First-principles data

[PBEsol ΔSCF on r²SCAN+rVV10 geometries] hydroxylated monoclinic ZrO2(-111), with 4.5 bridging OH per nm², N atom (bonded to H and 2 Si, and to Zr of the surface; donating an H bond to O) of intact adsorbed SiMe3(NHSiMe3), coverage 0.75 per nm² (remark: its lab check passed, but had no case like this; a bond of the surface opens): BE(N 1s) relative to E_vac of the surface prior to adsorption (single-line experimental calibration) = 402.80 eV
[r²SCAN ΔSCF on r²SCAN+rVV10 geometries] amorphous Si3N4 with areal densities of 4.3 × 10¹⁴ NH2/cm² and 4.3 × 10¹⁴ NH/cm², surface N atom (bonded to H and Si, and to Ta of the adsorbate; 1.1 Å below the adsorbate-free surface's top heavy atom) beside intact adsorbed TaCl5, surface coverage 0.86 nm⁻² (remark: its lab check passed, but had no case like this; one small patch, and a learned potential made the glass; the surface is metastable, as it has a lower form; a bond of the surface opens): BE(N 1s) relative to E_vac of the surface prior to adsorption (single-line experimental calibration) = 401.18 eV, N 1s core-level shift with respect to the substrate line = 0.16 eV, initial-state contribution to the N 1s core-level shift relative to the substrate peak = 0.38 eV, N 1s final-state shift vs. the substrate line = -0.22 eV
[HSE06 ΔSCF on r²SCAN+rVV10 geometries] silanol-terminated SiO2 (α-cristobalite, (101) face) with 4.9 single ≡Si–OH sites per nm², N atom (in C11H24N3Zr; bonded to H, 2 C and Zr; donating an H bond to O) of reacted ZrCp(NMe2)3 (turned into C11H24N3Zr (with H from the slab, on O)), surface coverage 0.61 nm⁻² (remark: its lab check passed, but had no case like this; other products may be lower): BE(N 1s) relative to E_vac of the surface prior to adsorption (single-line experimental calibration) = 405.43 eV
[r²SCAN ΔSCF on r²SCAN+rVV10 geometries] a-HfO2 (6.7 OH/nm²), N atom (bonded to 2 C and Sn, and to Hf of the surface) of intact adsorbed Sn(NMe2)4, surface coverage 0.84 nm⁻² (remark: its lab check passed, but had no case like this; one small patch, and a learned potential made the glass; at best metastable, as a reacted form is lower; a bond of the surface opens): BE(N 1s) relative to E_vac of the surface prior to adsorption (single-line experimental calibration) = 403.24 eV
[RPBE ΔSCF on r²SCAN+rVV10 geometries] pristine Mo(110), N atom (in C5H15N2Si; bonded to 2 C and Si, and to Mo of the surface) of reacted SiMe2(NMe2)2 (split into C5H15N2Si (on Mo) and CH3 (on Mo)), surface coverage 0.89 nm⁻² (remark: its lab check passed, but had no case like this; other products may be lower): N 1s core-level binding energy (CLBE, Fermi-level reference, aligned to one measured peak) = 399.10 eV
[RPBE ΔSCF on r²SCAN+rVV10 geometries] Ru(0001), with a full layer of H in fcc hollows, N atom (in NH; bonded to H, and to 3 Ru of the surface) of reacted atomic N (turned into NH (with H from the slab, on Ru)), coverage 0.99 per nm² (remark: other products may be lower): N 1s core-level binding energy (CLBE, Fermi-level reference, aligned to one measured peak) = 397.56 eV
[PBEsol ΔSCF on r²SCAN+rVV10 geometries] bare TiN(100), N atom (bonded to 2 C and Hf) of intact adsorbed Hf(NMe2)4, coverage 0.86 per nm² (remark: its lab check passed, but had no case like this; the hole is probably overscreened in this small cell; a charge-transfer final state, so the main line may lie higher): N 1s core-level binding energy (CLBE, Fermi-level reference, aligned to one measured peak) = 398.97 eV, N 1s core-level shift with respect to the substrate line = 1.53 eV
[PBEsol ΔSCF on r²SCAN+rVV10 geometries] bare Si(100) slab with p(2×2) dimer buckling, N atom (bonded to 2 C and Ti; one of 2 alike) of intact adsorbed Ti(NMe2)4, surface coverage 0.85 nm⁻² (remark: its lab check passed, but had no case like this; partly dissociated, with a bond stretched by over 18%): BE(N 1s) relative to E_vac of the surface prior to adsorption (single-line experimental calibration) = 403.20 eV
[PBEsol ΔSCF on r²SCAN+rVV10 geometries] pristine Ir(111), N atom (in FN; bonded to F, and to Ir of the surface) of reacted NF3 (split into FN (on Ir) and 2 × F (on Ir)), surface coverage 0.98 nm⁻² (remark: its lab check passed, but had no case like this; other products may be lower): N 1s core-level binding energy (CLBE, Fermi-level reference, aligned to one measured peak) = 398.40 eV
[PBEsol ΔSCF on r²SCAN+rVV10 geometries] bare amorphous InGaZnO4, N atom (bonded to 2 C and In, and to Ga of the surface) of intact adsorbed In(NMe2)3, coverage 0.86 per nm² (remark: its lab check passed, but had no case like this; one small patch, and a learned potential made the glass): BE(N 1s) relative to E_vac of the surface prior to adsorption (single-line experimental calibration) = 404.30 eV
[HSE06 ΔSCF on r²SCAN+rVV10 geometries] (10-10) surface of AlN with one NH2 group bound to each outermost aluminum atom and one hydrogen atom to each outermost nitrogen atom, surface N atom (bonded to 2 H and Al, and to Hf of the adsorbate; 0.1 Å above the adsorbate-free surface's top heavy atom; one of 2 alike) beside intact adsorbed HfCl4, surface coverage 1.08 nm⁻² (remark: its lab check passed, but had no case like this): BE(N 1s) relative to E_vac of the surface prior to adsorption (single-line experimental calibration) = 402.71 eV, N 1s core-level shift with respect to the substrate line = 1.77 eV
[r²SCAN ΔSCF on HSE06 geometries] Si4O5N2-on-silicon system with (001) substrate orientation, mean line of the regular N atoms inside the amorphous Si4O5N2 in a stack (remark: one small model of the interface): N 1s peak position in binding energy (zero at the Si VBM, one-point experimental calibration) = 397.91 eV
[HSE06 ΔSCF on r²SCAN+rVV10 geometries] a-Al2O3 (7.2 OH/nm²), N atom (in a molecule with no bond to the surface; bonded to H and 2 C; donating an H bond to O) of intact adsorbed pyrrole, surface coverage 0.90 nm⁻² (remark: one small patch, and a learned potential made the glass; the surface is metastable, as it has a lower form; a bond of the surface opens): BE(N 1s) relative to E_vac of the surface prior to adsorption (single-line experimental calibration) = 404.84 eV
[r²SCAN ΔSCF on r²SCAN+rVV10 geometries] pristine W(110), N atom (in C8H24N4Ta; bonded to 2 C and Ta) of reacted Ta(NMe2)5 (split into C8H24N4Ta (on W) and C2H6N (on W)), surface coverage 0.88 nm⁻² (remark: its lab check passed, but had no case like this; other products may be lower; the hole is probably overscreened in this small cell; a charge-transfer final state, so the main line may lie higher): N 1s core-level binding energy (CLBE, Fermi-level reference, aligned to one measured peak) = 398.04 eV